r2SCAN+rVV10 predicts that the etch step (*NH)(*O)2SiF + HF(g) + NH3(g) → (*NH)(*O)SiF2 + *OH + NH3(g) (HF breaking the Si-O back bond, with NH3 as the proton's relay; NH in place of one of the site's O neighbours) on α-cristobalite SiO<sub>2</sub>(101) surface with 4.9 single silanols/nm² (1.63 nm² slab model) (remark: not checked against measurements; a lower adsorbed state, with the proton already passed, may exist) has an energy of co-adsorption of both molecules prior to reaction (exothermic negative) of -1.54 eV.
rev-vdW-DF2//r2SCAN+rVV10 gives the etch step (*Si)SiI3 + HF(g) + H2O(g) → *SiH + H2O(g) + SiI3F(g) (HF breaking the last Si-Si back bond, with H2O as the proton's relay) on (111)-oriented silicon in which every top surface atom carries one H atom (1.15 nm² slab model) (remark: not checked against measurements) an energy of co-adsorption of both molecules prior to reaction (exothermic negative) of -0.78 eV, an E(separated products) − E(separated reactants) of -0.65 eV, an energy of reaction from infinitely separated reactants to surface-bound products prior to desorption of -1.21 eV and an E<sub>des</sub> (both gaseous products together) of 0.56 eV.